First-principles data

Crystal & Symmetry & Functional & Theoretical band gap [eV] \\
\hline
Ir$_2$Ge$_5$ & C2/c & HSE06 hybrid DFT & 0.00 \\
OsRb$_4$O$_4$ & I4/m & HSE06 hybrid DFT & 2.28 \\
Sr4AsI5 & C2/m & HSE06 hybrid DFT & 2.61 \\
PtRhLaSb$_2$ & P4/nmm & r2SCAN meta-GGA & 0.00 \\